DFT results

formula & system & theory & remark & specific resistance added to the clean boundary's [fΩ m²] & specific resistance [fΩ m²] & mean electron reflection probability [%] & Landauer conductance per area [×10¹⁵ S/m²] \\
\hline
Mo at the Σ3(111)[1$\bar{1}$0] coherent twin boundary in fcc Cu & replacing Cu, 1.51 solute atoms per nm² & LAK + Landauer transport & the same calculation in r2SCAN missed its lab check on pure metals' clean boundaries; the solute hardly binds there; the solute's site lies off the boundary plane; may not be converged & 0.482 & 0.507 & 36.1 & 0.7120 \\